| Crystal | Space group | Case | Method | Remark | Result | experimental value |
|---|---|---|---|---|---|---|
| Sr2LuFeO6 | Fm-3m | - | HSE06 | not the ground state | lowest optical phonon at the zone centre (negative if imaginary) -113.8 cm⁻¹ | - |
| CNNb4 | #65 | cell parameters taken from Hf4CN | HSE06 | - | lowest optical phonon at the zone centre (negative if imaginary) -62.47 cm⁻¹ | - |
| Cd3Mg2Te5 | #119 | - | r²SCAN+D3(BJ) | - | lowest optical phonon at the zone centre (negative if imaginary) 29.82 cm⁻¹; mean electronic relative permittivity 6.298; long-wavelength refractive index (mean over directions) 2.510 | - |
| ilmenite-type ZnSiO3 | R-3 | at 10 GPa | r²SCAN | - | lowest optical phonon at the zone centre (negative if imaginary) 165.3 cm⁻¹; mean electronic relative permittivity 3.491; long-wavelength refractive index (mean over directions) 1.869; birefringence (extraordinary less ordinary index) 0.016 | ZnSiO3 (amorphous) at ambient pressure: refractive index 1.65 (at 589 nm) |
| As2CdK2Mg | #115 | - | BEEF-vdW | - | lowest optical phonon at the zone centre (negative if imaginary) 78.89 cm⁻¹ | - |
| As3GaIn3P | #38 | - | SOGGA11 | - | lowest optical phonon at the zone centre (negative if imaginary) 18.75 cm⁻¹ | - |
| SrPdP | P63/mmc | - | PET-OMAD-S (machine-learned potential) | - | lowest optical phonon at the zone centre (negative if imaginary) 72.87 cm⁻¹ | - |
| GaInO6Sc2 | #164 | -2% strain applied along the [0001] axis | PBEsol | - | lowest optical phonon at the zone centre (negative if imaginary) 70.09 cm⁻¹ | - |
| Pt3S8Sn | #12 | cell parameters taken from SnPt3Se8 | rVV10 | - | lowest optical phonon at the zone centre (negative if imaginary) 20.11 cm⁻¹ | - |
| N4NbTaTi2 | #156 | - | SevenNet-l3i5 (machine-learned potential) | - | lowest optical phonon at the zone centre (negative if imaginary) 62.24 cm⁻¹ | - |
| Ca2Cl5Rb | #71 | sheared by +1.2% between the [010] and [100] axes | r²SCAN | - | lowest optical phonon at the zone centre (negative if imaginary) 43.65 cm⁻¹ | - |
| MgGa4O7 | C2/c | at 6 GPa | PBEsol | - | lowest optical phonon at the zone centre (negative if imaginary) 32.23 cm⁻¹; mean electronic relative permittivity 3.493; long-wavelength refractive index (mean over directions) 1.869 | - |
| Al2Se5 | #87 | (001) biaxial strain, ε = -1% | r²SCAN+D3(BJ)-ATM | - | lowest optical phonon at the zone centre (negative if imaginary) 104.4 cm⁻¹; mean electronic relative permittivity 8.732; long-wavelength refractive index (mean over directions) 2.955; birefringence (extraordinary less ordinary index) -0.771 | - |
| C2TaV2 | #71 | - | vdW-DF3-opt2 | - | lowest optical phonon at the zone centre (negative if imaginary) 147.0 cm⁻¹ | - |
| LaMnO6Sb | #149 | (10-10) biaxial strain, ε = -1% | MACE-MPA-0 (machine-learned potential) | - | lowest optical phonon at the zone centre (negative if imaginary) 110.2 cm⁻¹ | - |
| rhombohedral Bi | #166 | (11-20) biaxial strain, ε = +0.8% | PET-OMat-S (machine-learned potential) | - | lowest optical phonon at the zone centre (negative if imaginary) 79.50 cm⁻¹ | - |
| cubic BaMoO3 | - | +1% strain applied along the [001] axis | HSE12s | - | lowest optical phonon at the zone centre (negative if imaginary) 148.4 cm⁻¹ | - |
| Au3In4 | R-3m | - | MACE-MPA-0 (machine-learned potential) | - | lowest optical phonon at the zone centre (negative if imaginary) 32.56 cm⁻¹ | - |
| 3R-AgGaO2 | - | sheared by +1.5% between the [11-20] and [0001] axes | HSE06 | - | lowest optical phonon at the zone centre (negative if imaginary) 80.83 cm⁻¹ | - |
| BaCoO8S2 | #12 | - | HSE06 | - | lowest optical phonon at the zone centre (negative if imaginary) -265.9 cm⁻¹ | - |
| AlMo2Sb3 | #115 | - | MACE-MPA-0 (machine-learned potential) | - | lowest optical phonon at the zone centre (negative if imaginary) 91.20 cm⁻¹ | - |
| Ni3O6Pt | #146 | - | HSE06 | - | lowest optical phonon at the zone centre (negative if imaginary) 186.7 cm⁻¹ | - |
| Si5Sn | #119 | - | r²SCAN | - | lowest optical phonon at the zone centre (negative if imaginary) 92.63 cm⁻¹; mean lattice thermal conductivity at 300 K 49.29 W/(m K); lattice thermal conductivity across the c axis at 300 K 57.43 W/(m K); mean lattice thermal conductivity at 300 K with a single isotope of each element 53.94 W/(m K) | - |
| Al2GaNP2 | #156 | - | r²SCAN | - | lowest optical phonon at the zone centre (negative if imaginary) 87.03 cm⁻¹ | - |